First-principles data

When monoclinic platinum palladium silicide PtPdSi2 in P2_1, No. 4 is calculated with r²SCAN, the mean bond length between the Pt site and its 13 nearest neighbours is 2.896 Å.